Relaxed structures from a DFT study of an extra F atom in amorphous Ti42C17N41

They can include metastable forms, forms that only their symmetry keeps from distorting, and reference structures, such as a clean host or a free molecule. Many lattices were held, and may come from another functional. Learned potentials proposed many of the starting structures, and made any amorphous part.

A cell of the glass after its guest was taken out (20 C, 50 N and 50 Ti atoms), relaxed in r2SCAN:
120
Lattice="10.8793 0.173 -0.1257 0.1736 10.8803 -0.1732 -0.1271 -0.1739 11.0899" pbc="T T T"
C 9.811 4.546 -0.086
Ti 3.759 5.279 0.119
N 0.304 0.531 0.238
N 8.442 1.089 0.154
N 5.888 2.214 0.307
Ti 1.376 6.971 0.541
N 1.868 8.918 0.518
Ti 3.948 2.409 0.575
N 5.619 5.932 0.687
Ti 2.341 10.89 0.711
Ti 6.303 7.734 0.798
Ti 9.301 7.692 0.847
N 9.636 9.58 0.849
Ti 6.424 4.178 0.901
N 6.618 10.09 0.913
C 9.434 5.049 1.156
Ti 6.986 1.208 1.541
Ti 9.848 0.458 1.577
N 3.032 6.477 1.636
N 4.013 10.348 1.607
C 4.214 3.972 1.819
Ti 3.33 8.488 1.854
N 2.424 1.777 1.968
C 10.367 4.995 2.17
N 0.237 7.369 2.167
N 7.883 7.391 2.215
N 0.786 4.671 2.494
C 8.463 2.238 2.643
Ti 4.747 5.949 2.577
N 5.238 7.956 2.592
Ti 5.7 9.93 2.63
Ti 8.303 5.642 2.791
N 5.499 1.145 2.978
Ti 2.473 3.38 3.003
N 6.636 4.669 3.096
C 10.681 7.777 3.194
N 9.387 2.681 3.299
Ti 1.817 6.564 3.346
N 10.48 10.963 3.345
Ti 3.495 0.737 3.389
Ti 5.442 2.994 3.432
N 2.49 8.448 3.582
N 7.369 10.19 3.752
Ti 7.858 8.274 4.01
Ti 10.662 4.733 4.203
Ti 1.07 9.61 4.223
N 3.769 2.636 4.363
N 4.653 10.123 4.428
C 3.732 6.12 4.532
Ti 10.829 1.749 4.595
N 1.279 3.191 4.686
N 8.849 5.983 4.701
Ti 4.862 8.1 4.701
N 1.893 0.352 4.894
Ti 8.889 10.705 4.851
Ti 5.912 0.587 5.139
Ti 7.212 4.486 5.132
N 1.014 5.944 5.133
N 6.481 2.604 5.187
Ti 10.373 7.42 5.238
N 6.621 7.559 5.172
C 4.551 5.527 5.386
N 9.153 8.984 5.443
Ti 2.431 2.074 5.804
N 10.238 3.785 5.914
N 9.739 1.143 6.035
Ti 2.325 7.258 6.037
N 1.004 8.76 5.963
Ti 3.464 10.357 6.014
C 5.447 5.061 6.216
Ti 4.878 3.022 6.402
C 8.995 3.781 6.447
N 7.226 0.288 6.49
Ti 1.313 4.49 6.543
N 4.295 1.057 6.559
Ti 7.978 6.761 6.57
C 4.179 8.365 6.635
Ti 7.666 2.234 6.868
N 2.972 3.395 7.194
C 8.11 4.622 7.175
Ti 10.55 2.331 7.427
C 9.891 7.223 7.388
Ti 10.657 9.347 7.38
N 2.224 6.137 7.519
C 3.568 8.975 7.66
C 1.65 1.101 7.918
N 7.049 8.179 7.87
Ti 7.457 10.044 7.894
N 5.8 2.691 8.1
C 6.645 6.974 8.219
C 0.438 4.295 8.344
Ti 6.29 4.864 8.255
C 0.535 0.411 8.48
Ti 3.583 1.751 8.484
N 8.633 2.068 8.65
Ti 2.834 4.662 8.756
Ti 0.627 6.555 8.801
Ti 4.624 7.339 8.798
N 1.028 8.547 8.818
Ti 2.328 10.025 8.808
N 9.227 9.761 8.986
Ti 8.917 4.048 9.116
Ti 8.805 7.749 9.069
N 4.526 5.471 9.216
C 0.15 3.332 9.286
N 6.425 10.637 9.336
Ti 9.606 0.766 9.727
Ti 6.82 2.119 9.706
Ti 1.3 1.747 10.099
N 3.091 3.131 10.14
N 7.178 4.01 10.075
N 1.973 5.748 10.211
N 3.082 0.404 10.346
N 10.385 7.238 10.328
C 10.638 3.575 10.505
N 4.768 8.266 10.501
Ti 0.108 9.088 10.569
N 7.724 7.785 10.686
Ti 7.889 9.866 10.71
Ti 4.98 10.133 10.668

A cell of the glass with one added F atom (20 C, 1 F, 50 N and 50 Ti atoms), relaxed in r2SCAN:
121
Lattice="10.8793 0.173 -0.1257 0.1736 10.8803 -0.1732 -0.1271 -0.1739 11.0899" pbc="T T T"
C 9.879 4.657 -0.148
Ti 3.733 5.267 0.086
N 8.446 1.097 0.175
N 5.781 2.093 0.183
N 0.298 0.552 0.259
N 1.872 8.949 0.545
Ti 3.887 2.407 0.593
Ti 6.338 4.001 0.621
Ti 1.377 7.018 0.555
N 5.696 5.875 0.788
Ti 6.294 7.669 0.81
Ti 2.158 0.026 0.914
Ti 9.307 7.684 0.884
N 9.632 9.6 0.887
N 6.638 10.193 0.923
C 9.607 5.243 1.095
Ti 7.007 1.302 1.534
Ti 9.846 0.488 1.574
N 3.002 6.51 1.64
N 4.012 10.377 1.615
C 4.263 3.965 1.852
Ti 3.321 8.521 1.897
N 2.403 1.803 2.006
N 7.501 3.402 2.104
C 10.467 5.091 2.146
N 7.874 7.25 2.211
N 0.264 7.431 2.188
Ti 4.627 5.986 2.536
C 8.447 2.573 2.635
N 0.853 4.686 2.553
N 5.244 7.989 2.573
Ti 5.7 9.974 2.61
Ti 8.318 5.484 2.67
N 5.513 1.2 2.984
Ti 2.464 3.406 3.052
C 10.673 7.827 3.209
Ti 3.483 0.759 3.408
N 9.436 2.903 3.419
Ti 1.777 6.574 3.393
N 10.279 0.113 3.522
Ti 5.424 3.017 3.455
F 6.365 5.104 3.601
N 2.531 8.438 3.664
N 7.388 10.196 3.719
Ti 7.777 8.225 3.958
Ti 10.598 4.68 4.196
Ti 1.077 9.625 4.211
N 3.785 2.671 4.406
N 4.667 10.142 4.424
Ti 10.713 1.771 4.551
N 8.803 5.908 4.639
C 3.708 6.066 4.561
N 1.24 3.165 4.721
Ti 4.782 8.118 4.688
N 1.919 0.34 4.898
Ti 8.849 10.621 4.89
Ti 5.915 0.59 5.108
N 6.554 2.671 5.181
N 0.984 5.964 5.166
Ti 10.349 7.424 5.208
N 6.551 7.583 5.156
Ti 7.345 4.516 5.371
C 4.521 5.536 5.46
N 8.982 8.865 5.488
Ti 2.422 2.078 5.793
N 0.91 8.795 5.948
N 9.621 1.215 5.99
N 10.255 3.866 6.015
Ti 3.48 10.373 6.019
Ti 2.278 7.293 6.06
C 5.448 5.093 6.272
Ti 4.892 3.038 6.377
N 7.209 0.254 6.468
N 4.299 1.067 6.549
Ti 1.306 4.503 6.539
Ti 7.924 6.933 6.537
C 9.043 3.826 6.607
C 4.156 8.377 6.622
Ti 7.707 2.162 6.832
N 2.972 3.393 7.198
C 8.107 4.685 7.268
Ti 10.513 2.313 7.434
C 9.859 7.205 7.414
Ti 10.676 9.308 7.449
N 2.225 6.156 7.533
C 3.552 8.975 7.66
C 1.633 1.098 7.916
N 7.005 8.213 7.933
Ti 7.496 10.037 7.896
N 5.791 2.632 8.063
Ti 6.26 4.917 8.303
C 6.653 6.984 8.257
C 0.498 4.316 8.378
C 0.522 0.394 8.468
Ti 3.565 1.787 8.456
N 8.612 1.991 8.633
Ti 2.821 4.675 8.752
Ti 0.628 6.529 8.835
Ti 4.628 7.378 8.829
Ti 2.335 10.038 8.82
N 1.049 8.533 8.851
N 9.246 9.736 9.012
Ti 8.878 3.989 9.125
Ti 8.805 7.721 9.106
C 0.116 3.325 9.251
N 4.525 5.495 9.281
N 6.452 10.675 9.328
Ti 6.776 1.936 9.592
Ti 9.622 0.742 9.725
N 7.135 3.954 10.018
Ti 1.27 1.765 10.1
N 3.053 3.15 10.156
N 1.959 5.762 10.23
N 3.052 0.409 10.369
N 10.378 7.265 10.358
C 10.646 3.574 10.497
N 4.811 8.304 10.513
Ti 0.101 9.103 10.591
N 7.725 7.813 10.738
Ti 7.905 9.868 10.739
Ti 4.998 10.2 10.678

A cell of the glass with one added F atom (20 C, 1 F, 50 N and 50 Ti atoms), relaxed in r2SCAN:
121
Lattice="10.9506 0.1776 0.0427 0.1774 10.6365 -0.1664 0.0452 -0.1648 11.0493" pbc="T T T"
Ti 6.295 1.887 0.232
N 10.554 0.586 0.496
N 2.388 0.981 0.469
N 10.734 3.148 0.467
N 6.73 6.131 0.628
Ti 4.269 10.18 0.567
N 0.502 8.39 0.7
N 8.583 8.977 0.735
N 4.184 4.169 0.889
Ti 7.909 4.468 0.961
N 5.869 8.813 1.133
Ti 9.119 1.997 1.207
N 1.153 5.84 1.194
Ti 3.717 2.3 1.32
Ti 0.899 1.807 1.534
N 3.971 6.776 1.575
Ti 10.074 9.84 1.564
N 5.243 0.953 1.732
Ti 10.654 4.695 1.709
N 7.115 2.748 1.83
Ti 7.642 7.466 1.895
Ti 2.801 5.013 1.952
Ti 5.452 5.49 2.045
N 9.204 6.251 2.148
Ti 7.203 10.246 2.077
Ti 11.052 7.295 2.389
N 3.539 9.826 2.423
N 8.798 0.616 2.68
C 2.396 2.985 2.717
N 9.19 3.592 2.688
C 6.672 3.759 2.672
Ti 4.65 8.247 2.786
C 1.229 3.757 2.91
N 6.542 6.536 3.307
Ti 1.822 9.258 3.275
N 0.525 0.99 3.397
N 7.592 8.964 3.445
N 10.665 9.027 3.368
C 3.3 2.243 3.517
Ti 4.444 0.64 3.556
N 3.994 4.977 3.577
Ti 8.122 5.136 3.574
Ti 7.802 2.034 3.742
C 0.629 4.797 3.733
C 1.807 7.234 3.766
Ti 10.482 3.183 4.113
C 3.105 7.754 4.113
Ti 5.105 3.411 4.216
C 0.948 6.163 4.194
C 6.596 9.601 4.17
C 6.526 0.385 4.316
Ti 10.026 0.168 4.386
N 5.512 8.854 4.642
C 5.961 1.598 4.703
Ti 1.916 1.183 4.913
Ti 3.266 5.972 4.991
N 9.214 1.917 5.135
N 1.551 9.897 5.104
Ti 6.439 6.991 5.252
Ti 0.302 8.091 5.273
C 9.072 4.75 5.51
C 7.708 5.183 5.574
N 3.679 0.486 5.706
Ti 3.716 9.219 5.718
C 0.879 2.713 5.755
Ti 11.04 5.205 5.916
N 4.955 3.757 6.073
N 4.821 6.413 6.076
N 10.128 9.786 6.137
Ti 4.819 1.849 6.701
N 2.157 5.219 6.734
N 0.794 1.644 6.751
N 10.457 7.057 6.769
Ti 9.854 2.666 6.89
N 7.399 7.849 6.851
N 1.937 8.365 6.994
Ti 6.767 4.024 7.101
Ti 0.882 10.19 7.073
Ti 8.664 6.179 7.158
Ti 4.015 4.76 7.427
N 6.489 0.868 7.456
Ti 1.62 3.365 7.531
Ti 9.324 8.726 7.518
N 4.654 8.948 7.479
C 6.814 2.094 7.599
N 10.824 4.35 7.768
Ti 1.341 6.694 7.816
Ti 6.538 9.662 7.805
Ti 5.375 7.086 7.878
N 3.507 2.904 8.061
N 8.319 4.489 8.337
N 9.563 1.577 8.49
N 5.642 5.047 8.473
Ti 3.117 8.763 8.566
N 8.175 9.628 8.846
N 2.012 10.475 8.774
C 3.485 6.66 8.905
N 10.75 9.203 8.976
N 8.904 6.748 9.242
Ti 2.775 1.468 9.436
Ti 8.25 2.785 9.389
Ti 10.073 5.08 9.37
F 1.363 2.821 9.475
N 6.272 7.535 9.532
N 0.546 6.327 9.611
Ti 9.43 0.203 9.727
C 4.706 0.686 9.688
Ti 7.169 5.722 9.685
C 5.713 10.306 9.82
N 3.5 5.779 9.946
Ti 4.82 3.913 10.063
Ti 10.168 7.909 10.215
C 4.558 1.943 10.326
Ti 7.065 8.992 10.447
N 6.743 3.613 10.497
Ti 1.481 9.909 10.632
N 8.071 1.136 10.734
N 3.118 8.612 10.655
C 9.739 3.651 10.915
Ti 1.929 6.864 10.888
Ti 4.716 7.356 10.867

A cell of the glass with one added F atom (20 C, 1 F, 50 N and 50 Ti atoms), relaxed in r2SCAN:
121
Lattice="11.472 -0.1174 -0.0267 -0.1136 10.5788 -0.0063 -0.0261 -0.0062 10.5821" pbc="T T T"
Ti 2.161 4.321 0.011
Ti 10.573 0.897 0.135
Ti 2.38 7.418 0.286
N 6.393 9.154 0.279
N 6.487 6.049 0.536
N 8.713 0.164 0.827
N 0.911 0.821 0.804
Ti 11.249 6.007 0.809
N 9.117 5.08 0.942
N 6.467 2.007 0.989
N 3.795 3.519 0.951
N 10.149 7.632 1.127
Ti 5.392 7.613 1.28
C 4.306 0.191 1.379
N 10.186 2.466 1.384
Ti 6.647 0.096 1.508
N 3.689 6.379 1.623
Ti 5.167 4.946 1.706
Ti 8.877 8.943 1.753
C 4.059 9.357 1.842
Ti 2.134 10.251 1.791
N 1.256 6.93 1.933
C 5.671 2.213 2.035
N 1.298 4.017 1.994
Ti 0.752 2.183 2.216
Ti 7.786 6.047 2.177
C 4.729 1.187 2.405
Ti 9.77 4.137 2.593
N 5.803 3.369 2.74
Ti 9.485 1.087 2.786
Ti 3.109 3.459 2.817
C 3.411 5.684 2.803
Ti 11.252 7.821 2.853
C 4.904 8.86 2.927
N 10.217 9.691 2.945
N 10.78 5.801 3.091
N 5.945 6.213 3.124
Ti 2.89 7.757 3.142
C 2.373 1.438 3.243
N 8.275 7.63 3.164
N 1.433 9.144 3.282
C 7.587 10.466 3.341
Ti 1.303 5.421 3.453
C 3.777 1.485 3.551
N 11.181 1.582 3.736
N 8.324 4.903 3.727
Ti 0.257 10.511 4.008
N 8.884 2.522 4.072
Ti 5.353 0.036 4.347
Ti 6.962 3.554 4.262
Ti 6.488 7.769 4.342
C 4.448 8.576 4.263
Ti 9.365 6.383 4.513
Ti 8.977 9.092 4.527
C 7.067 9.804 4.509
Ti 4.588 5.744 4.634
F 0.17 4.104 4.664
N 1.905 6.852 4.801
C 2.907 4.151 4.902
N 6.233 1.782 4.97
N 10.709 7.918 5.009
Ti 7.983 1.116 5.203
Ti 1.089 2.245 5.258
Ti 4.466 2.429 5.487
N 5.656 4.285 5.487
Ti 1.068 8.374 5.63
Ti 9.784 3.458 5.665
N 0.977 0.09 5.817
N 8.157 7.494 5.823
N 5.488 7.006 5.983
N 9.311 10.246 6.053
N 4.492 0.207 6.153
C 2.557 3.629 6.214
N 10.028 5.426 6.203
Ti 4.508 8.722 6.365
Ti 2.327 5.734 6.5
C 2.652 2.278 6.639
N 11.092 2.346 6.582
N 8.129 3.134 6.562
Ti 2.589 0.252 6.956
C 8.899 0.355 7.016
Ti 9.826 7.416 6.993
C 10.959 5.412 7.113
Ti 6.529 4.099 7.179
C 2.614 8.662 7.196
Ti 6.877 7.388 7.293
Ti 11.013 0.323 7.353
N 1.744 7.568 7.367
Ti 5.461 0.567 7.832
N 5.353 2.741 7.828
N 5.979 9.126 7.819
N 3.702 5.536 7.947
N 10.788 8.927 7.942
Ti 8.566 1.928 8.151
Ti 3.473 3.455 8.253
N 6.459 5.695 8.316
N 1.218 0.384 8.446
Ti 0.287 3.218 8.391
Ti 0.662 6.029 8.659
N 8.523 7.44 8.75
Ti 1.139 8.937 8.745
C 2.616 5.442 8.803
N 3.978 0.506 8.946
N 7.045 0.959 9.043
N 10.345 1.928 9.107
Ti 7.319 9.576 9.25
N 1.976 2.789 9.406
N 7.949 3.666 9.359
Ti 4.866 5.856 9.534
Ti 6.324 2.636 9.716
Ti 7.831 5.674 9.775
Ti 10.007 8.24 9.776
Ti 2.269 0.901 9.86
N 0.455 7.448 9.942
N 0.021 4.591 9.95
N 4.269 7.577 10.078
Ti 4.301 9.546 10.222
Ti 9.771 3.577 10.387
C 4.431 3.918 10.418
N 2.221 9.373 10.438
C 9.098 9.904 10.406

A cell of the glass after its guest was taken out (20 C, 50 N and 50 Ti atoms), relaxed in r2SCAN:
120
Lattice="11.472 -0.1174 -0.0267 -0.1136 10.5788 -0.0063 -0.0261 -0.0062 10.5821" pbc="T T T"
Ti 2.197 4.334 0.011
Ti 10.533 0.867 0.106
N 6.326 9.186 0.211
Ti 2.374 7.434 0.3
N 6.516 6.077 0.587
N 8.689 0.1 0.84
N 0.859 0.792 0.787
N 6.433 1.859 0.876
Ti 11.306 5.96 0.882
N 3.825 3.532 0.961
N 9.123 5.033 1.029
Ti 5.398 7.624 1.206
N 10.179 7.579 1.184
C 4.256 0.198 1.382
N 10.164 2.421 1.381
Ti 6.592 -0.004 1.558
N 3.714 6.373 1.614
Ti 5.207 4.949 1.738
Ti 8.904 8.902 1.801
C 4.032 9.361 1.842
Ti 2.103 10.243 1.793
N 1.308 4.048 1.933
C 5.721 2.169 1.952
N 1.285 7.004 1.966
Ti 0.734 2.191 2.182
Ti 7.814 5.98 2.282
C 4.748 1.186 2.404
N 5.978 3.34 2.579
Ti 9.766 4.037 2.648
Ti 3.041 3.478 2.749
Ti 9.469 1.048 2.766
C 3.47 5.679 2.804
Ti 11.289 7.839 2.895
C 4.972 8.869 2.866
N 10.253 9.703 2.95
C 2.393 1.44 3.131
Ti 2.946 7.783 3.118
N 10.868 5.686 3.174
N 6.014 6.132 3.217
N 8.363 7.571 3.223
N 1.482 9.158 3.389
C 7.601 10.375 3.353
C 3.775 1.533 3.526
Ti 1.377 5.452 3.525
N 11.163 1.668 3.73
N 8.384 4.86 3.923
Ti 0.388 -0.005 3.995
N 8.82 2.498 4.011
Ti 6.864 3.577 4.249
C 4.602 8.445 4.219
Ti 5.386 -0.028 4.306
Ti 6.632 7.72 4.425
Ti 9.515 6.337 4.535
Ti 4.606 5.944 4.631
Ti 9.034 9.074 4.567
C 7.105 9.767 4.574
N 2.154 6.878 4.838
N 6.215 1.768 4.888
C 2.064 4.124 4.925
N 10.818 7.921 5.048
Ti 7.959 1.096 5.134
Ti 0.939 2.23 5.364
N 5.365 4.247 5.369
Ti 1.2 8.444 5.533
Ti 4.487 2.27 5.557
Ti 9.542 3.569 5.608
N 0.934 0.115 5.825
N 8.263 7.497 5.895
N 9.347 10.32 6.024
N 4.498 0.18 6.129
N 5.592 6.994 6.054
C 2.466 3.584 6.163
N 10.235 5.397 6.16
Ti 4.574 8.746 6.393
N 11.001 2.569 6.531
N 7.93 3.303 6.533
Ti 2.134 5.708 6.506
C 2.619 2.265 6.622
Ti 2.576 0.249 6.948
C 8.911 0.48 6.942
Ti 9.947 7.396 7.007
Ti 6.28 4.231 7.068
C 11.156 5.433 7.096
C 2.648 8.687 7.192
N 1.749 7.621 7.345
Ti 10.974 0.283 7.403
Ti 6.964 7.391 7.361
N 5.303 2.742 7.745
Ti 5.456 0.61 7.823
N 6.057 9.148 7.827
N 3.684 5.522 7.851
N 10.74 8.968 8.013
Ti 8.551 2.041 8.087
Ti 3.408 3.442 8.196
N 1.213 0.389 8.447
Ti 0.252 3.267 8.413
N 6.442 5.691 8.384
C 2.622 5.433 8.736
Ti 0.68 6.024 8.735
Ti 1.135 8.949 8.745
N 8.648 7.249 8.773
N 3.977 0.547 8.948
N 7.059 1.04 8.973
N 10.321 1.93 9.075
Ti 7.324 9.715 9.268
N 1.948 2.795 9.407
N 7.984 3.668 9.427
Ti 4.804 5.857 9.497
Ti 6.309 2.699 9.676
Ti 7.832 5.655 9.821
Ti 10.024 8.163 9.831
Ti 2.252 0.912 9.866
N -0.013 4.591 9.957
N 0.465 7.466 9.975
N 4.251 7.583 10.05
Ti 4.271 9.57 10.207
Ti 9.753 3.561 10.426
C 4.44 3.916 10.409
N 2.22 9.384 10.418
C 9.097 9.832 10.436

A cell of the glass after its guest was taken out (20 C, 50 N and 50 Ti atoms), relaxed in r2SCAN:
120
Lattice="11.472 -0.1174 -0.0267 -0.1136 10.5788 -0.0063 -0.0261 -0.0062 10.5821" pbc="T T T"
Ti 2.216 4.313 0
Ti 10.59 0.878 0.153
Ti 2.365 7.422 0.292
N 6.345 9.138 0.261
N 6.508 6.032 0.552
N 8.663 0.126 0.793
N 0.92 0.893 0.826
Ti 11.238 5.999 0.829
N 3.826 3.491 0.926
N 6.409 1.958 0.995
N 9.163 5.075 0.974
N 10.183 7.659 1.133
Ti 5.372 7.58 1.275
C 4.256 0.159 1.396
Ti 6.607 0.05 1.519
N 10.178 2.409 1.451
N 3.674 6.327 1.625
Ti 5.183 4.915 1.717
Ti 8.879 8.907 1.759
C 4.01 9.312 1.842
Ti 2.095 10.261 1.786
N 1.377 4.025 1.875
N 1.24 6.932 1.936
C 5.623 2.176 2.054
Ti 7.817 5.971 2.202
Ti 0.65 2.289 2.324
C 4.647 1.169 2.416
Ti 9.29 0.991 2.662
N 5.793 3.324 2.764
Ti 3.135 3.427 2.785
Ti 9.874 4.012 2.754
C 3.418 5.634 2.811
Ti 11.253 7.834 2.859
C 4.856 8.802 2.922
N 10.202 9.768 2.953
N 10.783 5.839 3.102
N 5.955 6.157 3.142
Ti 2.828 7.686 3.135
N 8.287 7.581 3.166
C 2.256 1.46 3.274
N 1.416 9.161 3.341
C 7.509 10.398 3.359
Ti 1.197 5.284 3.464
C 3.689 1.456 3.569
N 8.362 4.827 3.782
Ti 0.411 0.025 3.954
N 8.942 2.369 4.041
N 11.399 3.458 4.078
Ti 5.346 -0.003 4.33
Ti 6.969 3.52 4.31
C 4.423 8.524 4.263
Ti 6.496 7.72 4.35
Ti 9.389 6.34 4.527
Ti 8.979 9.07 4.529
C 7.045 9.742 4.547
Ti 4.586 5.721 4.639
N 1.837 6.788 4.771
N 6.206 1.733 4.936
C 2.878 4.133 4.904
N 10.709 7.92 5.011
Ti 7.977 1.092 5.207
Ti 1.1 2.433 5.235
Ti 4.444 2.399 5.456
Ti 9.916 3.438 5.527
N 5.639 4.252 5.49
Ti 1.069 8.393 5.551
N 0.941 0.155 5.773
N 8.191 7.452 5.84
N 5.512 6.979 5.989
N 9.309 10.234 6.046
N 10.169 5.389 6.135
N 4.497 0.18 6.152
C 2.576 3.624 6.233
Ti 4.516 8.708 6.353
N 8.097 3.087 6.474
Ti 2.253 5.72 6.483
N 11.125 2.372 6.602
C 2.7 2.278 6.665
Ti 2.581 0.249 6.921
C 8.934 0.365 7.007
Ti 9.876 7.385 6.984
C 11.081 5.402 7.071
C 2.596 8.68 7.145
Ti 6.556 4.071 7.166
Ti 11.05 0.346 7.293
Ti 6.902 7.372 7.298
N 1.755 7.576 7.33
Ti 5.454 0.571 7.828
N 5.381 2.73 7.846
N 6.008 9.117 7.814
N 3.689 5.548 7.916
N 10.788 8.929 7.945
Ti 8.589 1.957 8.102
Ti 3.494 3.449 8.24
N 6.465 5.681 8.321
N 1.232 0.378 8.416
Ti 0.282 3.231 8.427
Ti 0.67 6.018 8.681
Ti 1.137 8.936 8.714
C 2.617 5.447 8.777
N 8.573 7.363 8.754
N 3.989 0.497 8.963
N 7.066 0.965 9.013
N 10.346 1.937 9.145
Ti 7.306 9.599 9.266
N 1.982 2.788 9.39
N 7.981 3.669 9.366
Ti 4.862 5.843 9.507
Ti 6.348 2.626 9.721
Ti 7.835 5.669 9.772
Ti 10.021 8.229 9.769
Ti 2.257 0.902 9.853
N -0.019 4.596 9.946
N 0.454 7.447 9.943
N 4.247 7.556 10.073
Ti 4.277 9.529 10.231
C 4.459 3.901 10.396
N 2.189 9.377 10.434
C 9.091 9.881 10.397
Ti 9.763 3.567 10.452

A cell of the glass after its guest was taken out (20 C, 50 N and 50 Ti atoms), relaxed in r2SCAN:
120
Lattice="11.472 -0.1174 -0.0267 -0.1136 10.5788 -0.0063 -0.0261 -0.0062 10.5821" pbc="T T T"
Ti 10.543 0.906 0.095
Ti 2.119 4.337 0.053
Ti 2.328 7.399 0.246
N 6.312 9.154 0.342
N 6.431 6.052 0.514
N 0.846 0.796 0.823
N 8.659 0.16 0.91
N 6.419 1.962 0.943
N 3.774 3.497 0.935
Ti 11.154 6.036 0.853
N 9.033 5.035 0.955
N 10.021 7.591 1.18
Ti 5.31 7.588 1.294
C 4.202 0.193 1.383
N 10.175 2.439 1.37
Ti 6.57 0.068 1.577
N 3.629 6.314 1.552
Ti 5.152 4.907 1.661
Ti 8.73 8.89 1.827
C 3.962 9.356 1.837
N 1.205 6.957 1.937
Ti 2.011 10.236 1.852
C 5.647 2.195 1.998
N 1.261 3.989 2.035
Ti 7.736 6.033 2.219
Ti 0.711 2.132 2.283
C 4.71 1.166 2.406
Ti 9.69 4.047 2.568
Ti 9.448 1.052 2.744
N 5.814 3.351 2.696
C 3.382 5.627 2.734
Ti 3.068 3.44 2.805
Ti 11.195 7.863 2.89
Ti 2.863 7.686 3.049
C 4.746 8.912 2.978
N 10.069 9.646 2.968
N 10.78 5.721 3.104
N 5.84 6.225 3.052
C 2.385 1.443 3.184
N 8.251 7.55 3.32
Ti 1.288 5.395 3.432
N 1.32 9.181 3.357
C 7.447 10.326 3.41
C 3.758 1.492 3.557
N 11.125 1.564 3.836
N 8.283 4.896 3.765
N 8.778 2.505 3.918
Ti 6.269 7.839 4.124
Ti 6.898 3.582 4.266
C 4.197 8.769 4.308
Ti -0.106 10.411 4.319
Ti 5.36 0.083 4.359
Ti 4.42 5.77 4.614
Ti 9.417 6.228 4.553
Ti 8.878 8.962 4.631
C 7.032 9.758 4.712
N 2.306 6.773 4.818
C 2.605 4.058 4.91
N 6.211 1.823 4.983
N 10.993 8.014 4.976
Ti 7.943 1.116 5.109
Ti 1.256 2.111 5.238
Ti 1.563 8.502 5.379
Ti 4.459 2.443 5.507
Ti 9.813 3.336 5.545
N 5.54 4.312 5.477
N 1.236 0.093 5.807
N 5.655 7.104 5.839
N 9.687 10.432 5.773
N 10.444 5.243 5.974
N 8.617 7.461 6.104
N 4.559 0.231 6.214
C 2.534 3.618 6.285
Ti 4.583 8.715 6.388
N 11.297 2.491 6.496
N 8.128 3.256 6.473
Ti 2.195 5.708 6.562
C 9.152 0.548 6.705
C 2.717 2.296 6.732
Ti 10.471 7.525 6.784
Ti 2.721 0.306 7.064
Ti 6.518 4.14 7.145
C 11.182 5.336 7.055
C 2.664 8.587 7.217
Ti 11.134 0.397 7.302
Ti 7.049 7.417 7.293
N 1.588 7.65 7.289
N 6.042 9.107 7.834
Ti 5.531 0.532 7.857
N 5.39 2.759 7.864
N 3.661 5.577 7.944
Ti 8.637 1.959 8.014
N 10.702 9.04 8.033
Ti 3.5 3.496 8.314
N 6.47 5.754 8.259
Ti 0.339 3.267 8.372
N 1.269 0.387 8.489
Ti 0.625 6.011 8.736
Ti 1.101 8.957 8.742
C 2.587 5.539 8.832
N 7.185 0.935 8.945
N 4.014 0.499 8.967
N 10.374 1.935 9.026
N 8.288 7.552 9.061
N 7.97 3.662 9.283
Ti 7.297 9.488 9.345
N 1.981 2.803 9.439
Ti 4.871 5.886 9.509
Ti 6.407 2.584 9.658
Ti 7.798 5.725 9.791
Ti 9.919 8.257 9.838
Ti 2.297 0.911 9.926
N -0.015 4.583 9.993
N 0.362 7.479 9.953
N 4.239 7.576 10.07
Ti 4.251 9.534 10.229
Ti 9.74 3.573 10.359
C 4.376 3.914 10.394
N 2.197 9.358 10.437
C 9.057 9.92 10.5
